DFT results

Compound, Space group, Theory, Density of states within about 0.2 eV of the Fermi energy [states/eV per atom]
AlZr3C2N2, "P3m1, #156", AM05, 0.240